Computed values

When F on O's site next to Sc on Mg's site in MgO [Fm-3m] (charge 0, spin 1, about Cs symmetry, nucleus: O with 5 Mg at 2.02 to 2.14 Å and 1 Sc at 2.19 Å, 2.19 Å from the atom with the most spin, mean of 2 alike) is calculated with HSE06 (remark: the ground state is unsure), the spin-up minus spin-down p occupation in the atom's PAW sphere is 0.021 electrons. When 2H-phase WSe2 (P63/mmc) with 4.17% Ti-for-W substitution (dopant concentration 6.7×10²⁰ cm⁻³) (layered crystal in bulk form, neutral dopant superlattice, r2SCAN+rVV10 cell parameters of the undoped host, SOC excluded) is calculated with r2SCAN on r2SCAN+rVV10 geometries (remark: the same calculation in HSE06 missed its lab check), the calculated hole-induced band gap change in the pristine host (jellium model, equal carrier density) is 0.013 eV. When a Cl atom (bonded to Hf; Cl-Hf 2.33 Å) of intact adsorbed HfCl4 on unterminated 4H-SiC(11-20) surface (at a coverage of 0.93/nm²) is calculated with r2SCAN on r2SCAN+rVV10 geometries, the atoms-in-molecules (AIM) charge on Cl in the ground state is -0.59 e, the Bader charge of Cl with the core hole (hole charge included) is 0.09 e and the increase in the adsorbate's Bader electron population with the core hole (an overestimate of the charge transfer) is 0.30. When Hg on Ga's site in wurtzite GaN [P63mc] (charge +1, spin 1, about Cs symmetry, nucleus: Ga with 4 N at 1.93 to 1.97 Å, 1.97 Å from the atom with the most spin) is calculated with r2SCAN on HSE06 geometries (remark: the isotropic part lacks core polarization; in a test radical the isotropic part was over 25% off the all-electron value), the isotropic hf interaction constant a of ⁶⁹Ga is -37.5 MHz and the Ga-69 dipolar hyperfine constant A_dip (A∥ = A_iso + 2A_dip) is 0.97 MHz. When the point defect C_O in ferroelectric orthorhombic HfO2 (4-coordinate O site, mean O–Hf bond length 2.18 Å, spin-only moments 0 μB (charge +6) and 1 μB (charge +5), charge +5 in a higher-lying local minimum) is calculated with HSE06 (remark: it has rearranged away from the named sites; one charge is never the lowest (negative U); an unsure charge correction; a lower structure may be missing; such energies were too low in their lab check), the photon energy of vertical emission on electron capture at charge +6, if radiative is 0.83 eV, the Franck-Condon photoionization energy for electron release from charge +5 is 3.13 eV, the vertical PL energy, valence band hole captured by the defect at q = +5 is 2.96 eV and the vertical optical transition energy for hole ionization at q = +6 is 5.26 eV. We ran r2SCAN on HSE06 geometries on the point defect Sc_Al in corundum (Al2O3) (charge -1, spin 1/2, about C1 symmetry, nucleus: O with 3 Al at 1.81 to 1.95 Å and 1 Sc at 2.19 Å, 2.19 Å from the atom with the most spin, the 2nd highest in isotropic coupling's size of 3 such) (remark: in a test radical the isotropic part was over 25% off the all-electron value) and found that its ¹⁷O isotropic hyperfine coupling constant is -14.6 MHz and its A_dip(¹⁷O) (A∥ = A_iso + 2A_dip) is -1.45 MHz. When the point defect Cr_i in α-CaF2 is calculated with HSE06 (remark: a lower state may be missing; less sure for a partly filled d or f shell; the host's gap may be too narrow; this method missed its lab check), the transition level ε(1-/3-) measured from the VBM is 8.95 eV and the transition level ε(1-/3-) measured down from the CBM is 0.49 eV. When the point defect Si_Nb in cubic NbC [Fm-3m, #225] (element-rich limits at μ_i = μ_i(pure element) or where a vacancy formation energy reaches zero, other compounds neglected) is calculated with optB86b-vdW on r2SCAN geometries (remark: not checked against measurements), the defect formation energy of dissolved Si, Nb-rich chemical potentials, bulk Si reference is 2.15 eV and the defect formation energy of dissolved Si, C-rich chemical potentials, bulk Si reference is 2.03 eV. When an O atom (bonded to 2 In and 2 Zn; 3.76 Å from the defect) at interstitial H (charge -1; as a hydroxyl; nearest metals Zn at 2.3 Å, Zn at 2.3 Å, Zn at 2.6 Å, In at 2.6 Å and In at 2.6 Å) in amorphous In-Zn oxide (In:Zn = 1:5) is calculated with LAK on r2SCAN geometries (remark: such values missed their lab check; a learned potential made the glass; metals trap two of the electrons, and in HSE06 such forms are almost never as stable as charge +1), the ¹⁷O NMR quadrupolar coupling parameter C_Q is 1.45 MHz. We ran rev-vdW-DF2 + harmonic transition-state theory on inward diffusion of H at the Ni-terminated δ-Ni2Si(100) surface (axes b < a < c, the most weakly bound atom of an adsorbed layer of 9.6 H atoms/nm² (5 per cell), with the others left on the surface, from its most stable site on the surface to that up to 2.15 Å deep, no tunneling) (remark: not checked against measurements; metastable, as a structure with two adatoms bonded lies lower) and found that its log₁₀[k(200 °C)/s⁻¹] is 0.1, its log₁₀[k(300 °C)/s⁻¹] is 2.4 and its log₁₀[k(400 °C)/s⁻¹] is 4.0. We ran PBEsol ΔSCF on r2SCAN+rVV10 geometries on a Cl atom (in Cl3Si; bonded to Si; one of 3 alike) of the adsorbed product of the step O-H* + SiCl4 → O-SiCl3* + HCl on hydroxylated wurtzite ZnO(10-10) with 3.0 terminal OH, 3.0 bridging OH and 3.0 H2O per nm² (at a coverage of 0.75/nm²) (remark: its lab check passed, but had no case like this; the product may have lower forms) and found that its BE(Cl 2p3/2) relative to E_vac of the surface prior to adsorption (single-line experimental calibration) is 204.70 eV. We ran GGA-PBEsol on the band of the bend of CH bonded to two C and Ru (mixed with the C-C stretch of CH bonded to two C and Ru; the 3rd highest in wavenumber of 5 such; 5 modes per cell) at the reacting site after the step Ru(EtCp)2 → C14H17Ru* + H* (Ru(EtCp)2 dissociates at a C-H bond of an ethyl's CH3) on pristine Ir(111) slab (1.0 nm² surface cell) (remark: not checked against measurements; the product may have lower forms) and found that its out-of-plane IR intensity per cell is 2.7 km/mol. When B on Al's site in YAG (Y3Al5O12) [Ia-3d] (on the 24d site with 4 O neighbours at a mean 1.77 Å) is calculated with HSE06, the emission FWHM at 300 K for electron capture in charge state +1 is 0.82 eV. We ran r2SCAN+rVV10 on the reaction O-H* + O-Ga(OH)2* → (O)2Ga(OH)* + H2O (condensation; following O-H* + GaMe3 → O-GaMe2* + CH4 and then O-GaMe2* + H2O → O-GaMe(OH)* + CH4 and then O-GaMe(OH)* + H2O → O-Ga(OH)2* + CH4; the grafted Ga is bonded to one O and one OH of the surface) on hydroxylated β-Ga2O3(010) with 5.8 terminal and 5.8 bridging OH/nm² (1.37 nm² supercell) (remark: not checked against measurements; may be largely strain) and found that its energy of reaction to the separated products is 1.77 eV, its ΔE(ads. products), pre-desorption reaction energy is 0.41 eV and its desorption energy E_des (gaseous product) is 1.36 eV. When the band of the Si-O stretch of OH bonded to Si (mixed with the bend of OH bonded to Si; motion of the slab's own bonds; 10 modes per cell) at the reacting site before the step O-H* + HfCp2Cl2 → O-Hf(C5H5)2Cl* + HCl on (101)-oriented alpha-cristobalite SiO2 with 4.9 Q3 Si-OH surface sites per nm² (1.6 nm² surface cell) is calculated with rev-vdW-DF2 (remark: not checked against measurements), the out-of-plane IR intensity per cell is 710 km/mol. When interstitial H in amorphous In-Ti oxide (In:Ti = 5:1) (155-atom sample no. 4, Fermi level at the conduction band minimum, against ½H2) is calculated with HISS (remark: a learned potential made the glass; the activation energy is too high, to judge by measurements on In-Ga-Zn oxides), the E_form,min + E_mig (long-range), charge +1 is 0.67 eV.